When ScMo2Al4 (space group I4/mmm) is calculated with HISS, the cell volume per atom is 16 Å³ per atom.

When the (100) facet of InAg₃ (space group Pmmn) (9.4 Å film) is calculated with r²SCAN+rVV10, the density of electronic states g(E) within roughly 0.2 eV on either side of the Fermi level is 0.356 states/eV per atom.

When the (101) facet of PtCaBa (space group P4/nmm) (12.2 Å film) is calculated with r2SCAN, the E_surf is 0.6 J m-2.

We ran r²SCAN+D3(BJ)-ATM+SOC on the Ru_Rh defect in RhCaGe₂ (space group C2/m) (1 in 8) and found that its density of electronic states g(E) within roughly 0.4 eV on either side of the Fermi level is 0.491 states/eV per atom.

When the S_N defect in GaFe₇N₂ (space group Fm-3m) (1 in 8) is calculated with r2SCAN, the density of electronic states g(E) within roughly 0.4 eV on either side of the Fermi level is 0.702 states/eV per atom, the spin polarisation near the Fermi level is -56.27 %, the net magnetic moment of the simulation cell (spin only) is 65.65 μB and the maximum atom-resolved spin moment is 2.981 μB.

We ran N12 on the Cd_Ga defect (site 3 of 4) in AlGa₄PSb₄ (space group R3m) (1 in 12) and found that its ΔE_sub is 0.9 eV.

We ran r²SCAN+SOC on the (11-20) facet of GaHf₄AsN₂ (space group P-6m2) (4.9 Å film) and found that its computed VBM–CBM gap is 0.0 eV.

When Ag₂Pd₃Sr (space group P6/mmm) is calculated with MACE-MPA-0 (machine-learned potential), the cell volume per atom is 20 Å³ per atom.